Q: What does TASK give for missing O atom near the interface of amorphous Al2O3 with amorphous InGa3Zn2O8 (distance to interface 2 = 6.5 Å, in a-InGa3Zn2O8, nearest neighbors 1 × Ga, 2 × In, 1 × Zn) (remark: one site in one model; a metastable level in HSE06; the same calculation in HSE06 missed its lab check)?
A: The (+1/0) charge transition level above the VBM of amorphous InGa3Zn2O8 is 1.23 eV.

Q: What does TASK give for an O vacancy decorated with NH near the interface of amorphous HfO2 on amorphous InGa3Zn2O8 (within non-crystalline HfO2, 0.2 Å from interface no. 1) (remark: one site in one model; a metastable level in HSE06; the glass itself may hold the carrier; the same calculation in HSE06 missed its lab check)?
A: The (+1/0) charge transition level above the VBM of amorphous InGa3Zn2O8 is 0.86 eV.